With VASP (HSE06, coarse mesh), we obtain for a system of composition AlInAsSb a second-order radiative rate coefficient B of 0.631 10⁻¹⁰ cm³/s, a base-10 logarithm of the direct electron Auger coefficient of -33.23 cm⁶/s and an intervalley separation from Γ to the lowest X or L valley of 0.109 eV.

Calculations on the AlGaIn2As2Sb2 structure under an imposed strain of −1.2% with VASP (mBJ) yield a second-order radiative rate coefficient B of 0.297 10⁻¹⁰ cm³/s, a base-10 logarithm of the direct electron Auger coefficient of -29.13 cm⁶/s and an intervalley separation from Γ to the lowest X or L valley of 0.125 eV.

Calculations on the GaIn3As3P structure under an imposed strain of −2% with VASP (HSE06, coarse mesh) yield a second-order radiative rate coefficient B of 0.939 10⁻¹⁰ cm³/s, a common logarithm of the Auger coefficient for the direct ehh process of -28.41 cm⁶/s and an intervalley separation from Γ to the lowest X or L valley of 0.419 eV.

With VASP (mBJ), we obtain for the Ga3InAs4 structure under an imposed strain of +1.4% a second-order radiative rate coefficient B of 0.603 10⁻¹⁰ cm³/s, a common logarithm of the Auger coefficient for the direct ehh process of -28.42 cm⁶/s and an intervalley separation from Γ to the lowest X or L valley of 0.483 eV.